{"formula": "TaIrSi", "sg": "Pnma, no. 62", "case": "(001) facet, film thickness 14.5 Å", "xc": "r2SCAN", "workfunction [eV]": 4.52}
{"formula": "Mg2YAg", "sg": "F-43m, no. 216", "case": "(110) facet, film thickness 7.4 Å", "xc": "HSE06", "density of states within about 0.2 eV of the Fermi energy [states/eV per atom]": 0.640}
{"formula": "LaAuGe", "sg": "P-6m2", "case": "In substituting for Ge, 1 in 12", "xc": "PBEsol", "energy of substitution [eV]": 0.60}
{"formula": "InGa5P6", "sg": "Pm", "case": "neutral Ga-on-P antisite (site 1 of 6), 24-atom cell, from the pure elements", "xc": "r2SCAN+D3(BJ)-ATM", "formation enthalpy [eV]": 2.51}